First-principles data

Task: estimate the r2SCAN+rVV10 result for C16H18OS [P-1, #2].
Answer: conduction-band effective mass 10.00 m₀

Task: estimate the r2SCAN+rVV10 result for SrAu2Bi2 [I4/mmm, #139].
Answer: enthalpy of formation -0.45 eV atom⁻¹

Task: estimate the r2SCAN with spin–orbit coupling result for Fe2PdPt9 [P4/mmm, #123].
Answer: magnetic anisotropy energy density -1.19 MJ/m³, MAE -0.66 meV per magnetic atom and spin magnetisation 0.66 T

Task: estimate the r²SCAN result for Hf6CrBi2 [P-62m, #189].
Answer: modulus of the Cr atomic spin moment with SO coupling 2.33 μ_B and total spin magnetic moment with spin-orbit coupling 2.46 μB per formula unit

Q: What does r2SCAN+U give for Ca2NiTaO6 [P21/m, #11]?
A: The C46 is -0.4 GPa.

Q: What does r²SCAN give for Y3Cu2In9 [Immm]?
A: The rigidity modulus is 31.8 GPa, the tensile modulus is 82.4 GPa, the negative ratio of transverse to axial strain is 0.29, the ρ is 7.33 g cm⁻³, the bulk modulus under hydrostatic loading is 66.4 GPa and the universal elastic anisotropy index is 0.30.

Q: What does r²SCAN give for Cr4RhIr7 [P-1]?
A: The cell volume per atom is 13.8 Å³ per atom.

Task: estimate the r²SCAN result for CuAu5Al4 [Immm, #71].
Answer: avg. Bader charge (Cu) -0.57 e, avg. Bader charge (Au) -1.36 e and avg. Bader charge (Al) 1.85 e